{"formula": "orthorhombic HfZr2TiO8", "sg": "C222", "case": "+1.5% equibiaxial strain in (010)", "xc": "HSE06", "theoretical band gap [eV]": 4.36}
{"formula": "C2H2N2S2", "sg": "Pbca", "xc": "GW (G₀W₀@r²SCAN)", "theoretical band gap [eV]": 5.14}
{"formula": "tetragonal Ge2SSe", "sg": "P4/mmm", "xc": "AM05", "volume [Å³/atom]": 20.4}
{"formula": "tetragonal Zn2Cd2SSe3", "sg": "P-421m", "xc": "B3PW91", "theoretical band gap [eV]": 2.23}
{"formula": "monoclinic Fe2PdPtTe8", "sg": "C2/m", "case": "+2% equibiaxial strain in (001)", "xc": "v2-sregTM", "density of states within about 0.4 eV of the Fermi level [states/eV per atom]": 0.523, "spin polarisation near the Fermi level [%]": -27.31, "largest spin moment on one atom [μB]": 1.177}
{"formula": "orthorhombic K3AgH4", "sg": "Imm2", "xc": "HSE06", "theoretical band gap [eV]": 3.04}
{"formula": "orthorhombic Pt4In3Tl", "sg": "Fmmm", "xc": "LDA", "density of states within about 0.2 eV of the Fermi level [states/eV per atom]": 0.390}
{"formula": "monoclinic Al5N3As2", "sg": "C2", "xc": "GGA-PBEsol", "remark": "doubtful", "mean electronic relative permittivity": 8.445, "long-wavelength refractive index (mean over directions)": 2.906}
{"formula": "orthorhombic Ag2HgSnS2Te2", "sg": "Fmm2", "xc": "GGA-PBEsol", "volume [Å³/atom]": 28.2}
{"formula": "MnP-type nickel monosilicide", "xc": "HSEsol", "theoretical band gap [eV]": 0.00, "experimental value": "band gap = 0 eV (metallic, no gap)"}
{"formula": "trigonal LiNa2F6", "sg": "P321", "xc": "PBEsol+D3(BJ)", "remark": "doubtful: it includes the strain energy of another functional's geometry", "energy of formation [eV/atom]": -1.60}
{"formula": "Na2NiPbO4", "sg": "P2/m", "xc": "LDA", "largest spin moment on one atom [μB]": 1.504}
{"formula": "tetragonal SmCoSi", "sg": "P4/nmm", "case": "at 6 GPa", "xc": "PBEsol+SOC", "density of states within about 0.2 eV of the Fermi level [states/eV per atom]": 2.965, "largest spin moment on one atom [μB]": 5.395, "largest orbital moment on one atom, in size [μB]": 1.648}
{"formula": "orthorhombic TaNb2P3", "sg": "Immm", "case": "at 3 GPa", "xc": "r²SCAN", "volume [Å³/atom]": 16.0}
{"formula": "orthorhombic Hf2PdN", "sg": "Cmcm", "xc": "HSE12s", "density of states within about 0.2 eV of the Fermi level [states/eV per atom]": 0.538}
{"formula": "tetragonal HgMgSeTe", "sg": "P-4m2", "xc": "WC", "remark": "doubtful: it includes the strain energy of another functional's geometry", "energy of formation [eV/atom]": -0.59}
{"formula": "orthorhombic YNi2C2", "sg": "Fddd", "xc": "LDA", "density of states within about 0.2 eV of the Fermi level [states/eV per atom]": 0.481}
{"formula": "LiNbO3-type TiMnO3", "case": "at 10 GPa", "xc": "HSE06", "theoretical band gap [eV]": 2.93}
{"formula": "tetragonal CeRu2P2", "sg": "I4/mmm", "xc": "OFR2", "energy of formation [eV/atom]": -1.02}
{"formula": "CaWO4", "sg": "I41/a", "xc": "r²SCAN", "theoretical smallest direct gap [eV]": 4.489}
{"formula": "trigonal Ir2Cu3Al3", "sg": "P3m1", "case": "+1% equibiaxial strain in (0001)", "xc": "r²SCAN", "theoretical band gap [eV]": 0.00}
{"formula": "rhombohedral Zn4P2ClI", "sg": "R-3m", "xc": "GGA-PBEsol", "density of states within about 0.2 eV of the Fermi level [states/eV per atom]": 0.186}
{"formula": "Ca3YPt4", "sg": "I4/mmm", "case": "-0.75% uniaxial strain along [001]", "xc": "r²SCAN", "density of states within about 0.2 eV of the Fermi level [states/eV per atom]": 0.299, "energy relative to the unstrained cell [meV/atom]": 0.334, "uniaxial stress, positive in tension [GPa]": -0.669}
{"formula": "Y2SnGeO7", "sg": "Cm", "xc": "mBJ", "remark": "doubtful", "hole mass (harmonic mean over directions) [m_e]": 4.508}
{"formula": "BaP2O4H4", "sg": "Ccce", "case": "-1% uniaxial strain along [001]", "xc": "BLYP+D3(BJ)", "remark": "doubtful: it relaxed to a cell whose proportions differ from the given one's by over 8%", "mean electron mass [m_e]": 0.59}
{"formula": "orthorhombic dicalcium stannate", "sg": "Pbam", "case": "+3% equibiaxial strain in (100)", "xc": "r²SCAN+D3(BJ)", "theoretical smallest direct gap [eV]": 3.183, "experimental value": "unstrained Ca2SnO4 (Pbam): band gap = 5.05 eV"}
{"formula": "orthorhombic BaGeBi2", "sg": "Cmcm", "xc": "r²SCAN", "remark": "doubtful", "density of states within about 0.2 eV of the Fermi level [states/eV per atom]": 0.355}
{"formula": "Ba2Mg4NiPt", "sg": "Pm", "xc": "MACE-MPA-0 (machine-learned potential)", "energy of formation [eV/atom]": -0.33}
{"formula": "Ti3Mo2Ru5", "sg": "P4/mmm", "xc": "GGA-PBEsol", "elastic constant C33 [GPa]": 374.2, "elastic constant C44 [GPa]": 110.5, "Poisson's ratio (Hill average)": 0.318, "longitudinal speed of sound in a polycrystal [km/s]": 6.409, "transverse speed of sound in a polycrystal [km/s]": 3.311, "elastic Debye temperature [K]": 455.3}
{"formula": "monoclinic GaSbSe", "sg": "Cm", "case": "at 1 GPa", "xc": "r²SCAN+rVV10", "lattice constant a [Å]": 15.27, "lattice constant b [Å]": 3.882, "lattice constant c [Å]": 6.248, "density [g/cm³]": 5.293, "mean distance to the nearest neighbour [Å]": 2.503, "shortest distance from Se to its first shell of neighbours [Å]": 2.436}
{"formula": "rhombohedral Sc2GeI2", "sg": "R-3m", "case": "in the Sc2GeAt2 lattice", "xc": "TM", "remark": "doubtful: the gap is so narrow that the bands may be crossed or inverted", "theoretical band gap [eV]": 0.08}
{"formula": "LaPdCuZn", "sg": "R3m", "case": "-0.5% biaxial strain in the (0001) plane", "xc": "PET-OMat-S (machine-learned potential)", "volume [Å³/atom]": 20.3}